DFT results

formula & system & functional & remark & ²⁷Al isotropic hyperfine coupling constant [MHz] & b(²⁷Al) = (A$_∥$ − A$_{iso}$)/2 [MHz] \\
\hline
AlN & Zr on the Al site next to Hf on the Al site, charge 0, spin 1, about Cs symmetry, nucleus: Al with 4 N at 1.85 to 1.89 Å, 3.23 Å from the atom with the most spin, mean of 2 alike & PBEsol on HSE06 geometries & the ground state is unsure; the isotropic part lacks core polarization & 11.7 & 0.75 \\